{"compound": "(2×1) Si(100) with F on every dimer atom, one each", "system": "etch step (*Si)2(*SiF)GeF + HF(g) → (*Si)(*SiF)GeF2 + *SiH (HF breaking the Ge-Si back bond; Ge in place of the reacting Si atom), lateral cell area of 1.18 nm²", "method": "RPBE//r²SCAN+rVV10", "remark": "r2SCAN+rVV10 missed its lab check on barriers", "barrier height measured from the adsorbed state [eV]": 1.79, "TS energy relative to separated reactants [eV]": 1.66, "reverse reaction barrier [eV]": 1.14}
{"compound": "methylated amorphous SiO2 (a model of SiOCH), with 2.8 Si-CH3 and 1.4 OH per nm²", "system": "reaction C4H11O3Si* + H* → C4H10 + H2O3Si* at a full inhibitor layer of butyltrihydroxysilane (bound by Si(nBu)(OH)3 → SiC4H11O3* + H*; 2.8 per nm²), 1.45 nm² cell", "method": "optB88-vdW//r²SCAN+rVV10", "remark": "r2SCAN+rVV10 missed its lab check on layers' densities and losses; one patch of a glass that a learned potential made; the slab may have a lower form", "reaction barrier [eV]": 2.61, "energy of reaction to the adsorbed products [eV]": -0.80, "reaction energy including product desorption [eV]": -0.18, "gaseous product desorption energy [eV]": 0.62}